DFT results

Pd$_5$Mn$_2$Sb (space group I4/mmm, tetragonal)
functional: r2SCAN meta-GGA
remark: not the ground state
DOS near E$_F$ (about ±0.2 eV): 0.407 states/eV per atom
spin polarisation of the electronic states near the Fermi level: 4.74 %
largest single-site spin moment (m$_{max}$): 4.101 μ_B